compound, symmetry, system, functional, ionization potential [eV], measured
Sr2CuGe2O7, P-421m, "(110) surface, ending in GeO over 2 O, from the bulk band edges", r2SCAN, 5.69, -
ordered Mg0.75Cd0.25Se, P-43m, "(110) slab, outermost layer MgCdSe2, subsurface Mg2Se2, from the bulk band edges", HSE06, 6.84, -
Co2B2O5, P-1, "(10-2) surface, ending in O over O and Co2B2O, from the bulk band edges", HSE06, 6.58, -
rocksalt BaSe, Fm-3m, "(110) slab, outermost layer BaSe, subsurface BaSe, from the bulk band edges", r2SCAN+rVV10, 4.59, "BaSe (cubic, Fm-3m): ionisation energy = 4.7 eV (298 K, photoelectric threshold)"
BiNbO4, Pnna, "(100) slab, outermost layer 2 O, subsurface NbO2, from the bulk band edges", r2SCAN, 6.91, -
BaSrSnSe4, Ama2, "(100) slab, outermost layer half a plane of Ba, subsurface Se, from the bulk band edges", r2SCAN+rVV10, 4.85, -
In2SeS2, I41md, "(100) surface, ending in half a plane of S over In, from the bulk band edges", HSE06, 6.41, -
NaLiCO3, P1, "(010) slab, outermost layer Li, subsurface 2 Li, from the bulk band edges", HSE06, 6.87, -
Zn2MnTa2O8, C2/c, "(100) surface, ending in Zn over O, from the bulk band edges", HSE06, 5.53, -
Ag2InGaSe4, I-4, "(101) slab, outermost layer Se, subsurface Ga, Se and In, from the bulk band edges", r2SCAN+rVV10, 5.72, -
NiRe2O8, C2/m, "(11-1) surface, ending in O over O and O, from the bulk band edges", HSE06, 9.10, -
LiLa2OsO6, P2_1/c, "(001) slab, outermost layer half a plane of La2O2, subsurface 2 O, LiOs, 2 O, La2O2 and 2 O, from the bulk band edges", r2SCAN, 3.10, -
Cu2MoO5, C2/m, "(10-1) slab, outermost layer O, subsurface O, from the bulk band edges", HSE06, 7.91, -
Ga2AlSb3, I-4m2, "(001) slab, outermost layer half a plane of Ga, subsurface Sb and Al, from the bulk band edges", HSE06, 4.72, -
Ba4Hf3O10, I4/mmm, "(001) slab, outermost layer O, subsurface Ba, from the bulk band edges", r2SCAN, 4.02, -
AgSbTeO6, P-31c, "(10-12) slab, outermost layer 2 O, subsurface 2 O and SbTe, from the bulk band edges", HSE06, 7.71, -